We ran LDA on Pt₄B₃ in C2/c (remark: doubtful) and found that its average nearest-neighbor distance ⟨dNN⟩ is 2.155 Å.